Simulation summary

r2SCAN+U gives Rb7Fe2F11 [C2/m] a density of 4.03 g/cm³ and an energy above competing phases of 16 meV/atom. r²SCAN gives TiVN2 [F-43m] (no spin) a density of 5.81 g/cm³, a cohesive energy of 6.30 eV/atom and a states at Fermi level of 0.473 per eV per atom. an optimally tuned hybrid (PBE-based) predicts that calcium zinc oxysulfide [P6<sub>3</sub>mc, no. 186] has a tuned share of exact exchange at short range of 33.8 % and a spread of the Wannier function that it's tuned on of 2.15 Å². r²SCAN predicts that As<sub>2</sub>CoFeFr [P4/nmm, no. 129] (transition: Néel) has an energy of disordered spins above the order of 74 meV per spin, a share of their size that disordered spins keep of 101 % and a change of pressure as the spins disorder of 0.9 GPa.